Calculated properties

aluminium fluoride, primary F recoil, α-AlF$_3$, 2 Al neighbours, 176-atom supercell at 0 K, PKA direction ≈3° from [10$\bar{1}$0], 49° from the closest bond direction, impact parameter 0.3 Å with the F atom 5.0 Å ahead; r2SCAN molecular dynamics; farthest excursion of the struck atom (after a recoil of 11.9 eV) 1.61 Å; farthest excursion of the struck atom (after a recoil of 14.3 eV) 1.79 Å; farthest excursion of the struck atom (after a recoil of 17.2 eV) 2.05 Å; farthest excursion of the struck atom (after a recoil of 20.6 eV) 2.42 Å; farthest excursion of the struck atom (after a recoil of 24.8 eV) 2.89 Å; farthest excursion of the struck atom (after a recoil of 27.1 eV) 3.09 Å
palladium silicide (P$\bar{6}$2m, no. 189), lanthanum diffusion by exchange with a vacancy, on the Pd sublattice, in a pair with one Pd vacancy; RPBE on r2SCAN geometries (remark: the same calculation in r2SCAN missed its lab check; the whole cell distorts, so it may depend on the cell's size); activation energy of diffusion at a fixed vacancy concentration 0.73 eV